DFT results

formula & space group & theory & result \\
\hline
C17H12MnNO4 & P-1, #2 & r2SCAN+rVV10 & electron mass (at 16° from [011]) 11 m_e; electron mass (at 8° from a) 41 m_e \\
Cl6GaK2Y & R3, #146 & r2SCAN+rVV10 & electron mass (in the ab plane) 1.6 m_e; electron mass (along c) 1.2 m_e \\
F6NaTlW & P-31c, #163 & r2SCAN+U & electron mass (along c) 26 m_e \\
HfS6Te2 & C2/m, #12 & r2SCAN+rVV10 & electron mass (along b) 0.24 m_e; electron mass (at 13° from the normal to the ab plane) 0.38 m_e; electron mass (at 13° from a) 5.7 m_e \\
Cu2H2KO10Se2 & C2/m, #12 & DFT (r2SCAN) & electron mass (along b) 0.85 m_e; electron mass (at 5° from c) 21 m_e \\
As2F14H2Pb & P-1, #2 & r2SCAN+rVV10 & electron mass (at 7° from [111]) 1.1 m_e; electron mass (at 31° from the normal to the bc plane) 1.7 m_e; electron mass (at 14° from [01−1]) 12 m_e \\
Ag2AsBr6K & R3, #146 & r2SCAN+rVV10 & electron mass (in the ab plane) 0.74 m_e; electron mass (along c) 1.8 m_e \\
B3Ba3F5O9Sr4 & P63mc, #186 & DFT (r2SCAN) & electron mass (in the ab plane) 2.2 m_e; electron mass (along c) 1.4 m_e \\
I6KMnSb & P312, #149 & r2SCAN+U+rVV10 & electron mass (in the ab plane) 1.2 m_e; electron mass (along c) 0.81 m_e \\
C7H5F2NO2 & P212121 & r2SCAN+rVV10 & electron mass (along b) 4.1 m_e; electron mass (along a) 4.8 m_e \\
Li2MnNpO6 & R3, #146 & DFT (r2SCAN) & electron mass (in the ab plane) 2.3 m_e; electron mass (along c) 1.4 m_e \\
AlMg30O32V & P4/mmm, #123 & r2SCAN+U & electron mass (in the ab plane) 0.76 m_e; electron mass (along c) 1.0 m_e \\
C12H16N2O4S & C2, #5 & r2SCAN+rVV10 & electron mass (along b) 1.4 m_e; electron mass (along c) 1.8 m_e; electron mass (normal to the bc plane) 13 m_e \\
EuSc2Se4 & Pnma & DFT (r2SCAN) & electron mass (along b) 0.39 m_e; electron mass (along c) 1.1 m_e; electron mass (along a) 2.2 m_e \\
NdSe2 & P21/c & r2SCAN+rVV10 & electron mass (along c) 0.31 m_e; electron mass (along b) 0.31 m_e; electron mass (along a) 0.59 m_e \\
BH4Na & Pnma, #62 & DFT (r2SCAN) & electron mass (along b) 0.58 m_e; electron mass (along c) 0.66 m_e; electron mass (along a) 1.0 m_e \\
Na3Se6Sm2Tm & C2/m, #12 & r2SCAN+rVV10 & electron mass (along a) 0.44 m_e; electron mass (along b) 0.45 m_e; electron mass (normal to the ab plane) 0.65 m_e \\
K2LiNaTe2 & Ibam, #72 & r2SCAN+rVV10 & electron mass (along b) 0.25 m_e; electron mass (along a) 0.27 m_e; electron mass (along c) 0.27 m_e \\
AsPbRb & P3m1, #156 & r2SCAN+rVV10 & electron mass (in the ab plane) 0.24 m_e; electron mass (along c) 0.47 m_e \\
V2MoSiO6 & P1 & r2SCAN+U & electron mass (at 19° from [11−1]) 3.3 m_e; electron mass (at 15° from [1−10]) 4.8 m_e; electron mass (at 12° from the normal to the bc plane) 22 m_e \\
Ba2CuF14MgMn2 & P-1, #2 & r2SCAN+U & electron mass (at 28° from [101]) 12 m_e; electron mass (at 27° from [11−1]) 20 m_e \\
C13H16N4O5 & Cc, #9 & r2SCAN+rVV10 & electron mass (at 8° from [101]) 22 m_e; electron mass (at 8° from [10−1]) 33 m_e \\
C12H14N6Ni & P-1 & r2SCAN+rVV10 & electron mass (at 5° from b) 1.4 m_e; electron mass (at 18° from the normal to the ab plane) 1.8 m_e; electron mass (at 18° from a) 4.4 m_e \\
BeHgSe2 & I-42d, #122 & DFT (r2SCAN) & electron mass (in the ab plane) 0.15 m_e; electron mass (along c) 0.19 m_e \\